tetragonal Ba₂MnO₄(100) surface (space group I4/mmm), film 9.8 angstroms in thickness by vdW-DF-cx (remark: not the ground state) → net magnetization 0.43 μB/atom